First-principles data

B2 ruthenium aluminide, Be substituting for Ru (Be_Ru) by DFT-PBEsol (remark: not checked against measurements) -> isotropic elastic dipole (positive for lattice expansion) -2.0 eV
Cu(100), with half a layer of Cl in fourfold hollows (c(2×2)), H2 adsorbed, 1.01 nm² supercell by r2SCAN+rVV10 (remark: not checked against measurements) -> ΔE_ads for the molecularly adsorbed state (negative = stable) -0.04 eV
m-zirconium dioxide, pair made of a missing O atom and a missing Zr atom (V_O–V_Zr), charge -2, on the O site with 3 Zr at 2.05 to 2.16 Å, atom: O with 2 Zr at 1.94 to 2.02 Å, 2.1 Å from the defect by r2SCAN ΔSCF (remark: such values missed their lab check) -> O 1s core-level shift relative to the same site in the perfect crystal -1.22 eV, ΔEB(O 1s) relative to the perfect-crystal O site average -1.44 eV, initial-state term of ΔEB(O 1s) (defective minus perfect crystal, same site) -1.10 eV, final-state term of the O 1s CLS (referenced to the equivalent site in the defect-free bulk) -0.12 eV
amorphous oxide of Ga and Zn in the atomic ratio 1:1, Ga atom (neighbours O at 1.89, 1.95, 1.95, 1.95 and 2.01 Å; nearest metal Ga at 3.10 Å; 2.7 Å from the defect) at interstitial H (charge 0; as H on metal; nearest metals Zn at 1.8 Å, Ga at 2.6 Å, Ga at 2.7 Å, Ga at 2.8 Å and Ga at 2.9 Å) by HSE06 on r2SCAN geometries (remark: a learned potential made the glass; this method's Ga and In couplings were 30 to 70% too small in two measured radicals; the isotropic part lacks core polarization; this form is never the stable one in HSE06) -> ⁶⁹Ga Fermi-contact hyperfine constant -17.0 MHz, ⁶⁹Ga principal hyperfine coupling (smallest in magnitude) -16.1 MHz, ⁶⁹Ga HFC tensor principal value of intermediate magnitude -17.3 MHz, ⁶⁹Ga hyperfine principal value (largest in magnitude) -17.5 MHz
the gas-phase addition RuO4 + BH3 → RuH(O)3(BH2O) by PBE0-D3(BJ) on a saddle from the learned potential OrbMol-v2 (remark: not checked against measurements; DFT didn't confirm this saddle) -> relative electronic energy of the singlet TS for step 1 of 2 (separated reactants taken as zero) -44.3 kJ/mol
Ti2CN [I41/amd], W diffusing by the vacancy mechanism, ordered alloy, substitutional on the Ti site, paired with a Ti vacancy by optB86b-vdW on r2SCAN geometries (remark: the same calculation in r2SCAN missed its lab check; diffusion in real samples may be far faster) -> Q with thermal equilibrium vacancies (relative to bulk Ti) 10.15 eV
a-Si3N4 with 4.3 NH2/nm² and 4.3 NH/nm², reaction [C5H7O2]* + HfCp2Cl2 → Cl* + [C5H7O2]Hf(C5H5)2Cl (HfCp2Cl2 = dichlorobis(cyclopentadienyl)hafnium) at a full inhibitor layer of acetylacetone (enol) (bound by Hacac + NH2* → C5H7O2* + NH3; 3.4 per nm²), 1.16 nm² supercell, gas pressure 10 Pa by transition-state theory on r2SCAN+rVV10 (remark: not checked against measurements; from a constrained structure, not a true saddle; its edge-sharing tetrahedra may be unusually reactive; one patch of a glass that a learned potential made; the slab has a lower form; with estimated vibrations) -> Arrhenius activation energy of the surface reaction starting from the adsorbed state at 250 °C 5.72 eV, log10(ν / s⁻¹) of the reaction out of the adsorbed state at 250 °C 11.3, log10 of the surface reaction rate constant relative to the adsorbed state, k in s⁻¹, T = 250 °C -43.7, log10 of the reaction probability at 250 °C -55.4
HfZrO4 (HZO) [Pc], N substituting for O (N_O), polar o-phase, alternating Hf/Zr (001) layers, q = +3, 3-coordinate O site, defect point group C1 by HSE06 at r2SCAN's lattice (remark: the structure may be metastable in r2SCAN) -> average distance between the defect N atom and 2 neighboring O atoms 1.427 Å
OH adsorbed on α-cristobalite SiO2(101) with 2.4 OSiMe3 and 2.4 OH per nm², associative (non-dissociative) adsorption at 0.61 nm⁻² by rev-vdW-DF2//r2SCAN+rVV10 (remark: not checked against measurements; one of several forms of this termination; at best metastable, as a reacted form is lower in r2SCAN+rVV10) -> binding energy to the surface (negative if bound) -0.67 eV
Ru(CH3C(O)CHC(CH2)O)(ads) on Ru(0001) by rev-vdW-DF2 -> shortest bond from adsorbate Ru to surface Ru 2.33 Å, shortest C–Ru bond length between adsorbate and surface 2.18 Å, shortest O–Ru bond length between adsorbate and surface 2.06 Å, largest C-C bond length inside the adsorbate 1.50 Å, longest intra-adsorbate C-O bond length 1.31 Å, Ru–O bond length in the adsorbate 2.06 Å
diamond cubic silicon, pair made of substitutional Au and an interstitial F atom (Au_Si–F_i), charge 0, spin 1, about Cs symmetry, nucleus: Au with 5 Si at 2.41 to 2.96 Å and 1 F at 2.50 Å, part of the defect, 2.41 Å from the atom with the most spin by PBEsol on HSE06 geometries (remark: the ground state is unsure) -> Voronoi spin population of the atom 0.217 electrons
gas-phase reaction SiCl3(NHEt) → SiCl3(NH2) + C2H4 by ωB97M-V//PBE0-D3(BJ) (remark: not checked against measurements) -> ΔH(298 K) of reaction 71.2 kJ/mol, Gibbs free energy of reaction at 298 K and 1 bar 24 kJ/mol, Gibbs free energy of reaction at 500 K and 1 bar -10 kJ/mol, Gibbs free energy of reaction at 700 K and 1 bar -44 kJ/mol
amorphous TiO2 with 4.1 OH/nm², MoOCl4 adsorbed, 1.46 nm² supercell, gas pressure 10 Pa by transition-state theory on HSE06-D3(BJ)//r2SCAN+rVV10 (remark: not checked against measurements; one patch of a glass that a learned potential made) -> log₁₀ of the equilibrium fractional surface coverage of the undissociated molecule at 250 °C, reactions excluded -1.8
otherwise H-covered diamond(111), reaction C2H2(g) → C2H2* (addition to dangling bonds; one C atom bonds to the bare site) at a bare C atom, a neighbouring C bears H, 0.88 nm² cell by transition-state theory on RPBE//r2SCAN+rVV10 (remark: r2SCAN+rVV10 missed its lab check on barriers) -> decadic logarithm of the rate per available site in 1/s, from the gas phase over the barrier, at 1 Torr and 700 °C 0.0, decadic logarithm of the rate per available site in 1/s, from the gas phase over the barrier, at 1 Torr and 900 °C 0.7, decadic logarithm of the rate per available site in 1/s, from the gas phase over the barrier, at 1 Torr and 1100 °C 1.1
amorphous phase of In-Ga-Zn-O with 1:3:2 cation stoichiometry, O atom (neighbours Ga at 1.81 Å (which has 4 O), Ga at 1.84 Å (4 O), Zn at 1.97 Å (4 O); 2.55 Å from the defect) at interstitial H (charge 0; as H on metal; nearest metals Zn at 1.7 Å, Ga at 2.8 Å, Ga at 2.8 Å, Zn at 3.0 Å and Zn at 3.1 Å) by LAK on r2SCAN geometries (remark: a learned potential made the glass; the structure isn't a minimum in HSE06; this form is never the stable one in HSE06) -> one-third of the trace of the ¹⁷O hyperfine tensor -56.8 MHz, smallest-magnitude principal value of the ¹⁷O hyperfine tensor -48.0 MHz, oxygen-17 principal hyperfine parameter A of intermediate magnitude -48.1 MHz, principal ¹⁷O HFCC (largest in magnitude) -74.3 MHz
a-InGaZnO4 at a low density of 4.75 g/cm³, O atom (neighbours Ga at 1.82 Å (which has 3 O), Ga at 1.89 Å (4 O), In at 2.22 Å (5 O); 2.98 Å from the defect) at an O vacancy (charge +2; the missing O was bonded to 1 Ga and 2 Zn; nearest metals Ga at 2.5 Å, Zn at 2.8 Å, Zn at 2.9 Å, In at 3.0 Å and Ga at 3.7 Å), broadened by 1 eV, energy scale aligned to the experimental peak of ZnO by r2SCAN with half a core hole (remark: such values missed their lab check; a learned potential made the glass) -> X-ray absorption peak energy Ep (O K edge, 5th of 5 peaks) 543.8 eV
gas-phase dissociation Ti(OMe)4 → Ti(OMe)3 + OCH3 by ωB97M-V//ωB97X-D3(BJ) (remark: not checked against measurements) -> BDE at 0 K 3.81 eV
CaTiO3 in its perovskite form, (111) film at +2% biaxial strain, space group Pc, pseudocubic axes a ≤ b ≤ c, single domain at 0 K and fixed strain by DFT-PBEsol (remark: the same calculation in r2SCAN+rVV10 missed its lab check; seems to include a switch that may be irreversible; the cell is polar, so this may be a frozen ferroelectric's response; r2SCAN+rVV10 overestimates undoped CaTiO3's permittivity) -> out-of-plane differential permittivity averaged over fields from −1 to +1 MV/cm 304, induced polarization along the film normal at E = 1 MV/cm (stiffer bias polarity) 26.79 μC/cm², out-of-plane Wst at 1 MV/cm (stiffer field polarity) 12.13 J/cm³
aluminum-doped HfO2 in the polar Pca2_1 phase, Al on 6.25% of cation sites with compensating V_O on 1.56% of O sites, biaxially strained (+1%) (111) film, single Hf30Al2O63 SQS, coherent polarization reversal through the tetragonal structure by DFT-PBEsol (remark: the same calculation in r2SCAN+rVV10 missed its lab check; the tetragonal structure is distorted; real films switch at far lower fields) -> intrinsic coercive field from max. dE/dP along the path, forward switching 11.2 MV/cm, intrinsic coercive field from max. dE/dP along the path, backward switching 7.8 MV/cm
amorphous HfO2 with 6.7 OH/nm², (cyclopentadienyl)tris(dimethylamido)hafnium adsorbed on a full inhibitor layer of butylamine (bound by BuNH2 + OH* → C4H10N* + H2O; 4.2 per nm²), 1.19 nm² supercell, gas pressure 10 Pa by transition-state theory on ωB97M-V//r2SCAN+rVV10 (remark: not checked against measurements; one patch of a glass that a learned potential made; with estimated vibrations) -> log₁₀ of the equilibrium fractional surface coverage of the undissociated molecule at 250 °C, reactions excluded -6.5
gas-phase reaction MoCpMe(CO)3 → MoCpMe(CO)2 + CO by ωB97M(2)//PBE0-D3(BJ) (remark: this method missed its lab check) -> ΔH_diss(298 K) of the bond 154.7 kJ/mol
dissociative electron attachment to gas-phase SiCl3(OH) forming OH⁻ and SiCl3 by r2SCAN-D4//ωB97X-D3(BJ) (remark: not checked against measurements) -> Eth (thermochemical, 0 K) 3.66 eV
amorphous phase of In-Ga-Zn-O with 5:1:6 cation stoichiometry, In atom (bonded to 5 O; 2.59 Å from the defect) at an O vacancy holding two H (charge +2; as one H on metal and a hydroxyl; the missing O was bonded to 3 In; nearest metals In at 2.0 Å, In at 2.3 Å, In at 2.6 Å, In at 2.9 Å and In at 3.3 Å) by HSE06 on r2SCAN geometries (remark: such values missed their lab check, which had only other elements; a learned potential made the glass; the sign means little, as η is near 1) -> C_Q (e²qQ/h) of ¹¹⁵In 163 MHz
B1-phase GaN with Zn occupying 4.17% and Zr occupying 4.17% of cation sites, no applied stress, one SQS realization with cell contents Ga44Zn2Zr2N48 by r2SCAN+rVV10 -> volume per cation site 19.02 Å^3